Calculations on a sheet of BiSbTe3 with HSE06@PBE yield a calculated widest gap near the Fermi level of 1.186 eV and a calculated gap between filled and empty levels of 1.186 eV.

Calculations on the (001) face of face-centered cubic palladium (11.7 Å film) with vdW-DF-cx yield a work function of 5.16 eV. In the lab, Pd (Fm-3m) shows a work function of 5 eV (polycrystal, outgassed and annealed at high temperature in high vacuum).

With DFT-PBEsol, we obtain for Au substituting for Co in CoNi [P-6m2] (1 in 18) (remark: doubtful) a substitution energy of 0.83 eV.

Calculations on the (11-20) face of trigonal C1 Ge5 [P3m1] (5.7 Å film) with DFT-PBEsol yield a calculated band gap of 0.00 eV.

Calculations on monoclinic Hf1 Nb1 O8 Ti1 Zr1 [Pm] with DFT-r2SCAN yield a largest spin moment on one atom of 0.520 μB.

With DFT (LDA), we obtain for the (11-20) face of L11 PtCu [R-3m] (6.8 Å film) a work function of 4.92 eV.

With DFT-r2SCAN, we obtain for an ultrathin sheet of Ge2 S1 Se1 an electron affinity of 3.17 eV.

Calculations on the neutral Rh vacancy in rhombohedral RhF3 (rhodium trifluoride) [R-3c] (32-atom cell, Rh-rich) with PET-OMat-S (machine-learned potential) yield a defect formation energy of 3.31 eV.